First-principles data

1. PbB4O7 (No. 31): r2SCAN ε(0) 16.1
2. Rb3BAs2 (No. 15), n-type carriers: HSE06+SOC largest ratio of power factor to scattering time at 300 K 8.2 ×10¹⁰ W/(m K² s), largest ratio of power factor to scattering time at 600 K 23 ×10¹⁰ W/(m K² s), largest ratio of power factor to scattering time at 900 K 36 ×10¹⁰ W/(m K² s)
3. Rb2Th2S5 (No. 64): r2SCAN+rVV10 root-mean-square displacement of Rb along one axis at 0 K 0.052 Å, root-mean-square displacement of Th along one axis at 0 K 0.032 Å, root-mean-square displacement of S along one axis at 0 K 0.054 Å
4. Ag3SiF7 (Cm): r2SCAN+SOC (remark: The undoped crystal's own electrons and holes change the coefficient by 10 μV/K or more up to 10¹⁸ per cm³ at 900 K, and the second set's often at heavier doping and lower temperature too. Those values hang on the gap, and on giving electrons and holes the same relaxation time. r2SCAN usually makes a gap too narrow. HSE06 gives these bands a gap of 2.96 eV; The holes are so heavy that they may hop rather than move in bands, which the calculation assumes) Seebeck coefficient S of the undoped material at 900 K -841 μV K⁻¹
5. SrCaNF (No. 160): r2SCAN (remark: signs depend on the cell's orientation) SHG coefficient d31 6.89 pm/V, SHG coefficient d22 -6.73 pm/V, SHG coefficient d33 -1.57 pm/V
6. LaYRu4P4 (No. 123): r2SCAN rms displacement of La along c at 298 K 0.080 Å, u_rms,⊥c(La, 298 K) 0.086 Å, rms displacement of Y along c at 298 K 0.072 Å, u_rms,⊥c(Y, 298 K) 0.079 Å, rms displacement of Ru along c at 298 K 0.083 Å, u_rms,⊥c(Ru, 298 K) 0.052 Å
7. W7MoSe16 (No. 187): r2SCAN+rVV10 and r2SCAN square of the largest thickness-shear coupling factor k 0.0 %, largest effective e_31 of a substrate-clamped film 0.03 C/m², maximum energy harvesting figure of merit 0 GPa
8. K4Al3Si3O12Cl (No. 218), T = 600 K: r2SCAN cubic anharmonicity of the forces at classical thermal amplitudes as a percentage of the harmonic term 20, % of heat-carrying phonon scattering from 4ph processes 16, tunnelling contribution as a percentage of thermal conductivity 45
9. BaGd2S4 (Pnma), at 300 K: r2SCAN+rVV10 median free path ℓ of the phonons that carry heat 38 nm, κ-weighted median phonon speed 2.2 km/s, τ_median of heat-conducting phonons 17 ps
10. orthorhombic YF3: r2SCAN (∂E_g/∂T)_V at 300 K -1.88 meV/K, band gap ZPR at fixed lattice parameters -1101 meV, phonon-induced band gap shift at 300 K (fixed lattice, including zero-point motion) -1423 meV
11. WMoTe3Se (No. 156), T = 300 K: r2SCAN+rVV10 κ_L ∥ a (within one 100 nm grain) 14 W m-1 K-1, b-axis κ_ph within one 100 nm crystallite 14 W m-1 K-1, lattice thermal conductivity κ_L of an individual 100 nm crystallite along the c axis 0.33 W m-1 K-1
12. BaAg2SiSe4 (No. 23), n-type carriers: HSE06+SOC Seebeck coefficient at 900 K and a carrier concentration of 1e+18 cm⁻³ -485 μV K⁻¹, Seebeck coefficient at 900 K and a carrier concentration of 1e+19 cm⁻³ -294 μV K⁻¹, Seebeck coefficient at 900 K and a carrier concentration of 1e+20 cm⁻³ -146 μV K⁻¹
13. Sc4Ge2O (No. 139): r2SCAN highest lattice vibrational frequency 582 1/cm, first moment of the normalized phonon density of states 210 1/cm, Debye temperature from the first moment of the phonon density of states 403 K, maximum phonon gap 113 1/cm, zero-point energy (ZPE) 39.0 meV per atom, specific isochoric heat capacity c_v at T = 298 K 0.461 J/(g K)
14. PbZrO4 (No. 88), hole transport: r2SCAN+SOC Seebeck coefficient at 900 K and a carrier concentration of 1e+18 cm⁻³ 889 μV K⁻¹, Seebeck coefficient at 900 K and a carrier concentration of 1e+19 cm⁻³ 691 μV K⁻¹, Seebeck coefficient at 900 K and a carrier concentration of 1e+20 cm⁻³ 493 μV K⁻¹, Seebeck coefficient at 900 K and a carrier concentration of 1e+21 cm⁻³ 302 μV K⁻¹
15. GdYScSbO7 (Imma): r2SCAN rms displacement of Gd along the a axis at 298 K 0.084 Å, rms displacement u_rms of Gd along [010] at T = 298 K 0.067 Å, rms displacement of Gd along c at 298 K 0.075 Å, rms displacement of Y along the a axis at 298 K 0.072 Å, rms displacement u_rms of Y along [010] at T = 298 K 0.083 Å, rms displacement of Y along c at 298 K 0.085 Å
16. SrGeRuO5 (No. 15), T = 300 K: r2SCAN κ_lat (a axis) 5.8 W m-1 K-1, lattice contribution to the b-axis thermal conductivity 4.7 W m-1 K-1, phonon thermal conductivity parallel to c 4.9 W m-1 K-1